Crystal & Symmetry & System & Method & Remark & Result \\
\hline
Ag7Cu & Fm-3m & - & DFT-r2SCAN & - & density 10.21 g/cm³; mean distance to the nearest neighbour 2.866 Å; lattice constant a 8.107 Å; mean distance from the Ag site to its 12 nearest neighbours 2.866 Å \\
Tl$_2$AuI$_3$Br$_2$ & #2 & - & DFT-r2SCAN & - & density 6.307 g/cm³; mean distance to the nearest neighbour 2.855 Å; lattice constant a 6.887 Å; lattice constant b 7.138 Å; lattice constant c 7.580 Å; mean distance from the Tl site to its 8 nearest neighbours 3.611 Å \\
C6H18B3Cl6N3Ge3 & R3c & - & r²SCAN+D3(BJ) & - & density 1.953 g/cm³; mean distance to the nearest neighbour 1.336 Å; lattice constant a 16.80 Å; lattice constant c 12.43 Å; mean distance from the Ge site to its 4 nearest neighbours 2.054 Å \\
Au$_2$HgSiS$_3$Se & #8 & - & DFT-PBEsol & - & density 7.465 g/cm³; mean distance to the nearest neighbour 2.269 Å; lattice constant a 8.312 Å; β of the conventional cell 126.5 ° \\
TaV$_3$Cu$_2$ & #1 & - & DFT-r2SCAN & - & density 9.378 g/cm³; mean distance to the nearest neighbour 2.524 Å \\
Cu2HgSc2S5 & Cm & - & DFT-r2SCAN & - & density 4.390 g/cm³; mean distance to the nearest neighbour 2.361 Å; lattice constant a 20.65 Å; lattice constant b 4.009 Å; lattice constant c 5.464 Å; β of the conventional cell 104.8 ° \\
Cu$_6$Fe$_2$ZrS$_8$ & #115 & - & DFT-r2SCAN & not the ground state & density 4.565 g/cm³; mean distance to the nearest neighbour 2.298 Å; lattice constant a 7.606 Å; lattice constant c 5.287 Å; mean distance from the Zr site to its 4 nearest neighbours 2.433 Å \\
Te$_2$Se & #186 & input geometry: Cmc2_1, No. 36 & r²SCAN+D3(BJ) & - & density 6.101 g/cm³; mean distance to the nearest neighbour 2.901 Å; lattice constant a 4.072 Å; lattice constant c 12.67 Å; shortest distance from Te to another atom 2.848 Å \\